compound & space group & functional & remark & E$_{f}$ [eV atom⁻¹] & experiment \\
\hline
cubic barium dichloride & - & r2SCAN & - & -2.94 & BaCl2 (Pnma): formation enthalpy = -855 kJ/mol (298 K) \\
TiTaNbIr & F-43m & HSE06 & doubtful: it includes the strain energy of another functional's geometry & -0.57 & - \\
Hf3NbC2N2 & P4/mmm & PBEsol & - & -1.36 & - \\
Mg$_{4}$VPAs$_{6}$ & Cm, No. 8 & LDA & doubtful: it includes the strain energy of another functional's geometry & -0.18 & - \\
ordered MgSe$_{0.2}$S$_{0.4}$Te$_{0.4}$ & Imm2, No. 44 & PBEsol+D3(BJ) & - & -1.12 & - \\
Sr$_{2}$PdPtAs$_{2}$ & Pc, No. 7 & rSCAN & doubtful: it includes the strain energy of another functional's geometry & -1.11 & - \\
Sc3Zr & Cmmm & PBEsol & - & 0.03 & - \\
RbKAuAs & Ama2, No. 40 & MACE-MPA-0 (machine-learned potential) & - & -0.50 & - \\
Y6LuScO2 & Fm-3m & HSE06 & - & -1.09 & - \\
La2NiSn & R3m & LDA & - & -0.47 & - \\
In$_{3}$AlP$_{3}$Bi & R3m, No. 160 & PBEsol & - & -0.13 & - \\
Nb2CoNi3Si4 & C222 & r2SCAN & - & -0.58 & - \\
La$_{2}$YCd$_{3}$ & P$\bar{3}$m1, No. 164 & r2SCAN & - & -0.38 & - \\
Mg2PtPd & I4/mmm & rSCAN & doubtful: it includes the strain energy of another functional's geometry & -0.83 & - \\
Li$_{3}$SbSeS$_{3}$ & Cm, No. 8 & r2SCAN & - & -0.98 & - \\
TaVSi$_{2}$Sb$_{2}$ & P4mm, No. 99 & AM05 & - & -0.40 & - \\
tilasite (CaMgAsO$_{4}$F) & - & PBEsol & - & -2.55 & - \\
ordered Sn$_{0.5}$Si$_{0.25}$Ge$_{0.25}$O$_{2}$ & I$\bar{4}$m2, No. 119 & LDA & - & -2.06 & - \\
CrHfAs$_{2}$ & P$\bar{3}$m1, No. 164 & LDA & doubtful: it includes the strain energy of another functional's geometry & -0.51 & - \\
NaLaS2 & R-3m & r2SCAN & - & -2.15 & - \\
MgHfO3 & R-3 & SevenNet-0 (machine-learned potential) & - & -3.21 & - \\
BaZnSn & P6$_{3}$/mmc, No. 194 & PBEsol & - & -0.54 & - \\
ordered K$_{0.5}$Rb$_{0.5}$LiS & P4mm, No. 99 & PET-MAD-S 1.6 (machine-learned potential) & - & -1.43 & - \\
Hf$_{4}$ZrRh & P4/mmm, No. 123 & PET-OMat-S (machine-learned potential) & - & -0.28 & - \\
TaPt & P4/mmm, No. 123 & rMS-RPBEl & - & -0.71 & - \\
PbBe3TeSSe2 & Cm & r2SCAN & - & -0.56 & - \\
Ca$_{2}$AuP & Fm$\bar{3}$m, No. 225 & MS2 & - & -0.89 & - \\
MgRhCuIn & Pmmm, No. 47 & r2SCAN & - & -0.33 & - \\
BNbO$_{4}$ & F$\bar{4}$3m, No. 216 & PBEsol & - & -2.53 & - \\
Hf2SnVO8 & Cmm2 & PBEsol & - & -2.73 & - \\
Au$_{3}$Pd$_{2}$In & P$\bar{6}$m2, No. 187 & PBEsol & - & -0.13 & - \\
Ta$_{4}$Cu$_{3}$ & P6/mmm, No. 191 & PET-MAD-S 1.6 (machine-learned potential) & - & 0.02 & - \\